DFT results

* BCaPdPt3 (P6/mmm, hexagonal), point defect Au_{Pd}, 1 in 6: r²SCAN substitution energy -0.22 eV
* NiRu2Sc3 (P4/mmm, tetragonal), (110) slab, 6.7 Å film: vdW-DF3-opt2 workfunction 4.34 eV